Calculations on a free-standing (001) film of 6 cation layers cut from α-PbO2-type (Pbcn) GeO2 (indexed on a 4.3 × 5.3 × 4.8 Å cell, 2×1 cell, with 5 H2O taken up on each face per 46 Å² cell) with LDA on r2SCAN+rVV10 geometries (remark: not checked against measurements) yield an excess energy over bulk rutile (space group P42/mnm) and isolated H2O at 0 K of -240.5 meV per cation and an energy of the parent bulk crystal relative to bulk rutile (P42/mnm) of 91.3 meV per cation. Calculations on brookite TiO2(210) (Pbca, free-standing slab, 4 cation layers) (indexing cell 9.2 Å × 5.4 Å × 5.1 Å, H2O uptake of 4 per 73 Å² per side) with r2SCAN+rVV10 (remark: not checked against measurements; these methods wrongly put other TiO2 phases below rutile) yield an excess energy over bulk rutile (space group P42/mnm) and isolated H2O at 0 K of -26.1 meV per cation and an energy of the parent bulk crystal relative to bulk rutile (P42/mnm) of -15.8 meV per cation.